Relaxed structures from a DFT study of one He atom on free-standing monolayer 1H-MoSe2 with O in place of one Se of the upper face

They can include metastable forms, forms that only their symmetry keeps from distorting, and reference structures, such as a clean host or a free molecule. Many lattices were held, and may come from another functional. Learned potentials proposed many of the starting structures, and made any amorphous part.

A sheet (1 He, 27 Mo, 1 O and 53 Se atoms), relaxed in r2SCAN+rVV10:
82
Lattice="14.8841 8.5933 0 -14.8841 8.5933 0 0 0 17" pbc="T T F"
Se 0 0.002 5.585
Se -4.968 2.87 5.839
Se -1.663 2.856 5.798
Se 1.663 2.856 5.798
Se 4.968 2.869 5.839
Se -9.919 5.728 5.832
Se 0 5.736 5.831
Se 9.919 5.728 5.832
Se -11.581 8.608 5.799
Se 11.581 8.608 5.798
Se 0 11.452 5.839
Se -1.64 14.321 5.799
Se 1.641 14.321 5.799
Se -6.615 5.733 5.857
Se -3.309 5.726 5.851
Se 3.309 5.726 5.851
Se 6.616 5.733 5.856
Se -8.273 8.598 5.851
Se -4.961 8.595 5.863
Se -1.656 8.594 5.856
Se 1.656 8.594 5.856
Se 4.962 8.595 5.863
Se 8.273 8.598 5.851
Se -6.613 11.458 5.857
Se -3.303 11.461 5.851
Se 3.303 11.461 5.851
Se 6.613 11.458 5.857
Mo -1.551 0.898 7.389
Mo 1.552 0.898 7.39
Mo 0 15.397 7.39
Mo -6.614 3.82 7.511
Mo -3.298 3.796 7.491
Mo 0 3.796 7.458
Mo 3.299 3.796 7.491
Mo 6.614 3.82 7.511
Mo -11.598 6.698 7.459
Mo -8.281 6.688 7.507
Mo -4.959 6.679 7.516
Mo -1.65 6.674 7.506
Mo 1.65 6.674 7.506
Mo 4.959 6.679 7.516
Mo 8.281 6.688 7.506
Mo 11.598 6.698 7.459
Mo -9.949 9.555 7.491
Mo -6.622 9.55 7.516
Mo -3.304 9.555 7.516
Mo 0 9.552 7.511
Mo 3.304 9.555 7.517
Mo 6.622 9.55 7.516
Mo 9.949 9.555 7.491
Mo -4.953 12.423 7.506
Mo -1.636 12.435 7.491
Mo 1.637 12.435 7.491
Mo 4.953 12.423 7.507
O 0 0.002 8.426
Se -1.61 2.773 9.107
Se 1.611 2.773 9.107
Se 0 5.688 9.149
Se -9.96 5.752 9.15
Se 9.96 5.752 9.149
Se -11.679 8.605 9.107
Se 11.679 8.604 9.107
Se -1.595 14.408 9.107
Se 1.595 14.408 9.108
Se -4.944 2.856 9.16
Se 4.944 2.856 9.16
Se -6.623 5.732 9.17
Se -3.296 5.701 9.162
Se 3.296 5.701 9.162
Se 6.624 5.732 9.17
Se -8.3 8.6 9.163
Se -4.961 8.595 9.174
Se -1.651 8.587 9.17
Se 1.651 8.587 9.17
Se 4.962 8.595 9.174
Se 8.301 8.6 9.162
Se -6.61 11.466 9.17
Se -3.288 11.484 9.163
Se 0 11.479 9.16
Se 3.288 11.484 9.163
Se 6.61 11.466 9.17
He 0.013 17.127 11.415

A sheet (1 He, 27 Mo, 1 O and 53 Se atoms), relaxed in r2SCAN+rVV10:
82
Lattice="14.8841 8.5933 0 -14.8841 8.5933 0 0 0 17" pbc="T T F"
Se 0.005 0.002 5.556
Se -4.962 2.869 5.812
Se -1.657 2.857 5.77
Se 1.669 2.856 5.77
Se -9.913 5.728 5.805
Se -6.609 5.732 5.829
Se -3.303 5.726 5.823
Se 0.006 5.736 5.804
Se 3.315 5.726 5.822
Se 6.621 5.732 5.829
Se 9.925 5.728 5.805
Se -11.576 8.607 5.771
Se -8.266 8.598 5.823
Se -4.956 8.595 5.836
Se -1.65 8.594 5.829
Se 1.661 8.594 5.829
Se 4.967 8.595 5.836
Se 8.278 8.598 5.823
Se 11.587 8.608 5.771
Se -9.911 11.463 5.811
Se -6.607 11.458 5.829
Se -3.298 11.461 5.823
Se 0.006 11.452 5.811
Se 3.31 11.461 5.823
Se 6.619 11.458 5.83
Se -1.634 14.322 5.772
Se 1.646 14.322 5.772
Mo -1.545 0.898 7.362
Mo 1.556 0.897 7.362
Mo 0.006 3.796 7.43
Mo -11.592 6.698 7.431
Mo 11.604 6.698 7.432
Mo 0.005 15.399 7.363
Mo -6.607 3.82 7.484
Mo -3.292 3.796 7.463
Mo 3.304 3.796 7.462
Mo -8.274 6.688 7.479
Mo -4.953 6.679 7.489
Mo -1.645 6.674 7.479
Mo 1.656 6.674 7.478
Mo 4.964 6.679 7.489
Mo 8.286 6.688 7.479
Mo 6.627 9.55 7.489
Mo -9.943 9.554 7.462
Mo -6.616 9.55 7.489
Mo -3.298 9.555 7.489
Mo 0.006 9.552 7.484
Mo 3.31 9.555 7.489
Mo 9.954 9.554 7.463
Mo -8.265 12.413 7.484
Mo -4.947 12.423 7.479
Mo -1.631 12.435 7.463
Mo 1.643 12.434 7.463
Mo 4.959 12.423 7.479
O 0.005 0.003 8.4
Se -1.604 2.774 9.079
Se 1.617 2.774 9.079
Se -4.937 2.856 9.132
Se -6.618 5.731 9.143
Se -3.29 5.701 9.135
Se 0.006 5.688 9.121
Se 3.301 5.701 9.135
Se 6.629 5.731 9.142
Se -9.954 5.752 9.121
Se 9.966 5.752 9.121
Se -11.672 8.604 9.079
Se -8.295 8.6 9.135
Se -4.956 8.595 9.147
Se -1.645 8.587 9.143
Se 1.657 8.587 9.142
Se 4.967 8.595 9.147
Se 8.306 8.599 9.135
Se 11.685 8.605 9.079
Se -9.935 11.449 9.131
Se -6.605 11.466 9.142
Se -3.282 11.484 9.135
Se 0.006 11.48 9.132
Se 3.294 11.484 9.135
Se 6.616 11.466 9.143
Se -1.589 14.408 9.08
Se 1.601 14.407 9.079
He 0.231 16.624 11.444

A sheet (1 He, 27 Mo, 1 O and 53 Se atoms), relaxed in r2SCAN+rVV10:
82
Lattice="14.8841 8.5933 0 -14.8841 8.5933 0 0 0 17" pbc="T T F"
He -12.904 7.471 5.083
Se 0 0 8.328
Se -1.663 2.854 8.542
Se 1.663 2.854 8.542
Se -11.581 8.606 8.542
Se 11.581 8.606 8.542
Se -1.641 14.319 8.542
Se 1.64 14.319 8.542
Se -4.968 2.868 8.582
Se 4.967 2.868 8.583
Se -9.919 5.726 8.575
Se -6.616 5.731 8.6
Se -3.309 5.724 8.594
Se 0 5.734 8.575
Se 3.308 5.724 8.594
Se 6.615 5.731 8.6
Se 9.918 5.726 8.575
Se -8.273 8.597 8.594
Se -4.962 8.593 8.606
Se -1.656 8.592 8.6
Se 1.655 8.592 8.6
Se 4.961 8.593 8.606
Se 8.272 8.597 8.594
Se -6.613 11.457 8.6
Se -3.303 11.459 8.594
Se -0.001 11.45 8.583
Se 3.302 11.459 8.594
Se 6.613 11.457 8.6
Mo -1.551 0.895 10.133
Mo 1.551 0.896 10.134
Mo 0 15.395 10.134
Mo -3.299 3.794 10.234
Mo 0 3.794 10.202
Mo 3.298 3.795 10.234
Mo -11.598 6.696 10.203
Mo -1.651 6.672 10.25
Mo 1.65 6.672 10.25
Mo 8.28 6.686 10.25
Mo 11.598 6.696 10.202
Mo -9.949 9.553 10.235
Mo 9.949 9.552 10.234
Mo -1.638 12.433 10.234
Mo 1.637 12.433 10.234
Mo 4.953 12.421 10.25
Mo -6.614 3.818 10.255
Mo 6.613 3.818 10.255
Mo -8.281 6.686 10.25
Mo -4.959 6.678 10.26
Mo 4.958 6.678 10.26
Mo -6.622 9.549 10.26
Mo 0 9.55 10.255
Mo 6.621 9.549 10.26
Mo -3.305 9.553 10.26
Mo 3.304 9.553 10.26
Mo -4.953 12.421 10.25
O 0 -0.001 11.171
Se -1.611 2.771 11.85
Se 11.679 8.602 11.85
Se 1.61 2.772 11.85
Se -4.944 2.854 11.903
Se 4.944 2.855 11.903
Se -6.624 5.73 11.913
Se -3.296 5.699 11.906
Se 0 5.686 11.892
Se 3.295 5.7 11.906
Se 6.623 5.73 11.913
Se -9.96 5.75 11.893
Se 9.959 5.75 11.893
Se -11.679 8.603 11.851
Se -8.301 8.598 11.906
Se -4.962 8.593 11.917
Se -1.651 8.585 11.913
Se 1.65 8.586 11.913
Se 4.961 8.593 11.917
Se 8.3 8.598 11.906
Se -6.61 11.464 11.913
Se -3.288 11.482 11.906
Se -0.001 11.477 11.903
Se 3.288 11.482 11.906
Se 6.61 11.464 11.913
Se -1.595 14.406 11.85
Se 1.594 14.406 11.85
